We ran rev-vdW-DF2//r2SCAN+rVV10 on the etch step (*As)2(*AsF)InF → the surface without it + InF(g) (InF leaving; once the site has reacted with 1 F2) on InAs(110) at zero adsorbate coverage (surface unit cell of 1.57 nm²) (remark: not checked against measurements; a higher saddle may lie on the way; a spin crossing wasn't calculated; it's only for a move to another site; the saddle may be that of another motion) and found that its largest cumulative energy rise from any state to a later one on the reaction and desorption pathway is 1.65 eV. We ran harmonic transition-state theory on rev-vdW-DF2 on SiH$_3$CH$_3$* → SiH$_2$CH$_3$* + H* on Si-terminated NiSi$_2$(111) with 15.6 Si/nm² preadsorbed (1.15 nm² surface supercell) (remark: this method missed its lab check on clean surfaces' barriers) and found that its log10 k$_{fwd}$ (s⁻¹) at 200 °C is 3.8, its log10 k$_{fwd}$ (s⁻¹) at 300 °C is 5.1, its log10 k$_{fwd}$ (s⁻¹) at 400 °C is 6.1 and its log10 of the reaction probability per incident gas molecule at 300 °C is -7.6. When a gallium adatom on ruthenium (0001) is calculated with GGA-PBEsol (remark: the same calculation in r2SCAN+rVV10 missed its lab check on barriers), the hopping diffusion barrier E$_{hop}$ along the lowest-barrier direction is 0.153 eV. We ran GGA-PBEsol on the Cu_n cluster (n = 3) on a 4H-SiC(0001) slab with all top Si atoms singly H-terminated (most stable configuration found, no reaction with the surface) (remark: the same calculation in r2SCAN+rVV10 missed its lab check; rests on an intact structure that is metastable against reacting with the surface; a cluster reacted with the surface in this method) and found that its island binding energy per atom with respect to well-separated adatoms (> 0 if bound) is 0.80 eV and its energy required to detach a single atom from the cluster onto the bare surface as an isolated adatom is 1.25 eV.